DFT results

Crystal	Space group	System	Method	Remark	Result	expt.
C15 HfW2	-	vanadium atom occupying a Hf lattice site, 1-in-8 replacement	PBEsol	-	density of states within about 0.4 eV of the Fermi level 0.466 states/eV per atom	-
In2AlP3(11-20)	P3m1	4.1 Å thick	PBE	-	surface energy 0.52 J/m2	-
ordered Hf0.5Ti0.5B2	Immm	-	PET-OMAD-S (machine-learned potential)	-	shear modulus (Hill average) 224.2 GPa; Young's modulus (Hill average) 510.5 GPa; highest zone-centre vibration of the computed cell 829.1 cm⁻¹; energy of mixing from TiB2 and HfB2 in the P6/mmm structure 23.66 meV/atom; Poisson's ratio (Hill average) 0.139; longitudinal speed of sound in a polycrystal 8.082 km/s	-
ordered Ga0.625Al0.375N	P3m1	neutral Al on the Ga site (site 5 of 5), periodic cell with 48 atoms	HSE06@PBE	-	calculated widest gap near the Fermi level 3.829 eV; calculated gap between filled and empty levels 3.829 eV	-
vanadyl arsenate (VAsO5)	P-1	-	LDA+U	doubtful	electron effective mass 3.97 m_e	-
Ni3IrSi4	Pm	neutral Ir on the Ni site (site 3 of 3), periodic cell with 32 atoms	PBEsol	-	density of states within about 0.4 eV of the Fermi level 0.268 states/eV per atom	-
TiSnSe4	Imma	(110) surface, 5.2 Å film	PBEsol	-	mean distance to the nearest neighbour 2.483 Å; distance between the film's outermost nuclei 3.577 Å; shortest distance between two atoms 2.388 Å	-
FePdSi4	R-3m	(11-20) surface, 7.5 Å film	LDA	doubtful: it includes the strain energy of another functional's geometry	surface energy 1.72 J/m2	-
Hf3ZrO8	P2/m	neutral Hf vacancy (site 2 of 2), 24-atom cell, from the pure elements	TPSS	doubtful: it includes the strain energy of another functional's geometry	formation energy 17.35 eV	-
In5As2Sb3	I-4m2	(100) surface, 6.9 Å film	LAK	-	electron affinity 4.27 eV	-
α-quartz silicon dioxide(0001)	-	9.1 Å thick	PBE0@PBE	-	ionization potential 10.14 eV	SiO2 (amorphous): ionisation energy 9.4 eV
lithium metagermanate (Li2GeO3)	Cmc21	(100) face, 4.8 Å thick	RPBE	doubtful: it includes the strain energy of another functional's geometry	surface energy 0.45 J/m2	-
In2TeSe	R3m	sheet, 2 layers	PBE+D3(BJ)	-	cleavage energy 0.34 J/m2	-
rutile titania	-	-	rSCAN	doubtful: it includes the strain energy of another functional's geometry	formation energy -3.38 eV/atom	formation enthalpy -944 kJ/mol (rutile, 298 K)
ordered Cd0.5Zn0.5Se(11-20)	R3m	6.1 Å thick	revPBE	doubtful: it includes the strain energy of another functional's geometry	surface energy 0.24 J/m2	-
rh-indium(III) oxide(0001)	-	9.7 Å thick	PBE	doubtful: it includes the strain energy of another functional's geometry	surface energy 1.26 J/m2	-